DFT results

Measurements on AlTaO4 (alumotantite, Pbcn) find a density of 7.47 g/cm³. AlTaO4 (space group No. 13) was studied in DFT-PBEsol, where its calculated density equals 7.492 g/cm³, its mean nearest-neighbor separation equals 1.901 Å, its unit-cell parameter a equals 4.528 Å, its b-axis length equals 5.454 Å, its c-axis lattice parameter equals 4.883 Å and its conventional unit cell angle β equals 91.40 degrees.

Within PET-OMat-S (machine-learned potential), Fe3Ni4 (space group No. 12) (-2% biaxial strain in the (100) plane) is found to have a ΔE vs. the undeformed cell of 7.888 meV per atom and an average in-plane normal stress (+ tensile, − compressive) of -5.873 GPa.

Cd2SSe (space group No. 156) was studied in PET-MAD-S 1.6 (machine-learned potential) (remark: without LO-TO splitting), where its highest-frequency Γ mode without LO–TO splitting equals 260 1/cm.

YCo4Al8 (space group No. 139) was studied in PET-OMat-S (machine-learned potential) (remark: without LO-TO splitting), where its highest-frequency Γ mode without LO–TO splitting equals 385 1/cm.

Within DFT-PBE, MgGeSb2 (space group Pna21) (+1% biaxial strain in the (001) plane) is found to have a reciprocal of the direction-averaged inverse hole effective mass of 0.094 m_0.

In the lab, AlSb (zincblende, F-43m) shows a bulk modulus of 58.2 GPa. Within DFT-PBEsol, wurtzite AlSb (space group P63mc) is found to have a bulk modulus B_0 of 54 GPa.

In2Al3NP4 (space group No. 8) was studied in DFT-PBEsol, where its atomic volume equals 19.8 Å3/atom.

A free-standing 2D crystal of GeSe was studied in WC, where its calculated band gap equals 0.89 eV.

Experiment gives unstrained CdAl2S4 (tetragonal, I-4) a band gap of 4.2 eV (approximate). defect chalcopyrite CdAl2S4 (space group No. 82) (+1% biaxial strain in the (110) plane) was studied in HSE06@PBE, where its calculated minimum vertical band gap equals 3.945 eV.

MgZnO2 (space group No. 166) (R-3m order with 38% unlike pairs) was studied in MACE-MPA-0+D3(BJ) (machine-learned potential), where its heat of formation equals -2.23 eV per atom.

Within DFT (r2SCAN), Ti4S5TeSe2 (space group Cm) is found to have a heat of formation of -1.36 eV per atom.

Cs2SnGeCl6 (space group P4/mmm) was studied in DFT-PBEsol, where its atomic volume equals 31.0 Å3/atom.

InGaSb2 (space group No. 59) was studied in DFT-PBEsol, where its unit-cell parameter a equals 4.260 Å, its b-axis length equals 5.781 Å, its c-axis lattice parameter equals 9.713 Å, its calculated density equals 5.942 g/cm³, its mean nearest-neighbor separation equals 2.727 Å and its minimum first-shell distance around In equals 2.933 Å.

In the lab, MgS (Fm-3m) shows a density of 2.68 g/cm³ (pycnometry). MgS (space group No. 160) was studied in DFT-PBE, where its calculated density equals 2.027 g/cm³, its mean nearest-neighbor separation equals 2.465 Å, its unit-cell parameter a equals 4.032 Å, its c-axis lattice parameter equals 78.69 Å and its mean distance between the magnesium site and the 4 closest atoms equals 2.466 Å.

Ge2SSe (space group No. 11) was studied in TASK, where its electron effective mass m* equals 0.27 m_0.

Within WC, W2AlC (space group No. 194) (on the lattice of V2AlC) is found to have a DOS near E_F (about ±0.2 eV) of 0.496 states/eV per atom.